PBE+D3(BJ) run on ordered WSe1.25Te0.75 (No. 156), under uniaxial strain of -1.5% in the [1-100] direction, other dimensions fixed (remark: doubtful) finished: mean electron mass = 0.43 m_e
DFT (PBEsol) run on HfCoSi (No. 216) finished: density of states within about 0.2 eV of the Fermi level = 1.451 states/eV per atom, mean Fermi velocity = 1.712 10⁵ m/s, spin polarisation near the Fermi level = -24.13 %, largest spin moment on one atom = 0.414 μB
MACE-MPA-0 (machine-learned potential) run on MgCdGaAl3O8 (No. 160) finished: volume = 10.6 Å³/atom
PET-OMat-S (machine-learned potential) run on Sc2ZnPb (P4/mmm), +3% uniaxial strain along [100] finished: lowest optical phonon at the zone centre (negative if imaginary) = 78.54 cm⁻¹
AM05 run on TiSi (No. 65), (010) biaxial strain, ε = +0.8% finished: calculated band gap = 0.00 eV; vs measured: unstrained TiSi (Pnma): band gap = 0 eV (metallic, no gap)
DFT (PBE) run on TiPt3Si3Ge (No. 6), under uniaxial strain of +2% in the [010] direction, other dimensions fixed finished: density of states within about 0.2 eV of the Fermi level = 0.546 states/eV per atom, energy relative to the unstrained cell = 3.324 meV/atom, uniaxial stress, positive in tension = 3.457 GPa
GW (G0W0@PBE) run on AlTaO4 (No. 115) finished: calculated band gap = 4.48 eV
PET-OMAD-S (machine-learned potential) run on CaPb3S2Se2 (No. 166) finished: elastic constant C44 = 42.55 GPa
LAK run on Ba2SbTaO6 (P4/mmm) finished: density of states within about 0.2 eV of the Fermi level = 0.107 states/eV per atom
DFT (PBE) run on InAlO3 (No. 155) finished: calculated smallest direct gap = 2.590 eV
DFT (PBEsol) run on Mg2ZnO3 (No. 139), -1.6% uniaxial deformation along [100] (remark: without LO-TO splitting) finished: top optical phonon = 555 cm-1
DFT (PBE) run on ordered Cd0.5Zn0.5Te (No. 156) finished: mean electron mass = 0.08 m_e
PET-MAD-S 1.6 (machine-learned potential) run on NbP (No. 109), (100) biaxial strain, ε = +1.5% finished: energy relative to the unstrained cell = 6.269 meV/atom, mean in-plane stress, positive in tension = 4.115 GPa
PET-MAD-S 1.6 (machine-learned potential) run on ordered Mo0.5W0.5O3 (No. 99) finished: volume = 14.1 Å³/atom
DFT (PBE) run on Ti3PtSi4 (No. 6), -1.5% uniaxial deformation along [001] finished: density of states within about 0.2 eV of the Fermi level = 0.628 states/eV per atom
DFT (PBEsol) run on TaWMo6 (No. 6) finished: lattice constant a = 2.732 Å, lattice constant b = 4.459 Å, lattice constant c = 10.32 Å, density = 12.47 g/cm³, mean distance to the nearest neighbour = 2.700 Å, β of the conventional cell = 94.81 °
SevenNet-l3i5 (machine-learned potential) run on ThPtSn (F-43m) finished: energy of formation = -1.07 eV/atom
DFT (r2SCAN) run on SnBi2P2I2 (No. 160) finished: density of states within about 0.2 eV of the Fermi level = 0.555 states/eV per atom
HSE06@PBE run on ordered Ge1.5Si1.5N4 (No. 146), +1% uniaxial deformation along [0001] finished: calculated band gap = 4.22 eV
RPBE+D3 run on Na2Zn2CSe (No. 99) finished: mean electron mass = 0.13 m_e
DFT (PBE) run on rhombohedral BiFeO3 (No. 161), (0001) biaxial strain, ε = -0.75% finished: hole mass (harmonic mean over directions) = 3.023 m_e, largest spin moment on one atom = 3.693 μB, energy relative to the unstrained cell = 1.429 meV/atom, mean in-plane stress, positive in tension = -2.144 GPa; vs measured: unstrained BiFeO3 (R3c): ordered moment = 3.8 μB (for Fe, approximate)
DFT (PBEsol) run on Pb2NbSnO6 (No. 25) finished: volume = 13.8 Å³/atom
DFT (r2SCAN) run on Ge2BiSbS5 (No. 8) finished: volume = 24.9 Å³/atom
DFT (r2SCAN) run on α-TiO (No. 12), (001) biaxial strain, ε = +1% finished: energy relative to the unstrained cell = 2.847 meV/atom, mean in-plane stress, positive in tension = 4.269 GPa